bare amorphous InGaZnO4, surface Zn atom (bonded to 3 O; 1.9 Å below the surface's top heavy atom; one of 2 alike) by r²SCAN on r²SCAN+rVV10 geometries (remark: one small patch, and a learned potential made the glass) => ground-state Bader charge of Zn 1.25 e, final-state Bader charge of Zn, including the core-hole charge 1.82 e, range (max − min) of Zn 2p3/2 shifts over like atoms in the initial-state approximation 0.30 eV